{"formula": "Ga0.9375Al0.0625As/Al0.8125In0.1875P interface (substrate: GaAs(001))", "xc": "HSE06 + SOC", "CBO (second layer − the first layer) [eV]": -0.171, "VBO (first layer − the second layer) [eV]": 0.836, "theoretical bandgap of the first layer [eV]": 1.37, "theoretical bandgap of the second layer [eV]": 2.04}
{"formula": "β-Ga2O3/β-Ga1.25Al0.75O3 interface (substrate: β-Ga2O3(010))", "xc": "a dielectric-dependent hybrid + SOC", "CBO (second layer − the first layer) [eV]": 0.748, "theoretical bandgap of the first layer [eV]": 5.04, "theoretical bandgap of the second layer [eV]": 5.78}
{"formula": "GaSb0.5As0.5/Al0.9375Ga0.0625As0.625Sb0.375 interface (substrate: InP(001))", "xc": "HSE06 + SOC", "CBO (second layer − the first layer) [eV]": 0.311, "VBO (first layer − the second layer) [eV]": 0.470, "theoretical bandgap of the first layer [eV]": 0.741, "theoretical bandgap of the second layer [eV]": 1.52}
{"formula": "Ga0.6875In0.3125As/In0.25Al0.375Ga0.375As interface (substrate: In0.25Al0.75As(001))", "xc": "HSE06 + SOC", "CBO (second layer − the first layer) [eV]": 0.427, "VBO (first layer − the second layer) [eV]": 0.207, "theoretical bandgap of the first layer [eV]": 0.801, "theoretical bandgap of the second layer [eV]": 1.43}